Simulation summary

| Formula | Functional | Result | measured |
|---|---|---|---|
| Ni(111) on ZrO2(001) (tetragonal zirconia structure) | r2SCAN+rVV10 with HSE06 band edges | Schottky barrier height for electrons 1.40 eV | Ni on ZrO2: Schottky barrier for electrons = 3.2 eV (ALD film on (100) Si, internal photoemission) |
| R-3c Ga2O3(10-11) on P63mc MgTe(10-10) | r2SCAN+rVV10 with HSE06 band edges | hole barrier from the film into the substrate -3.47 eV; electron barrier from the substrate into the film -1.95 eV | - |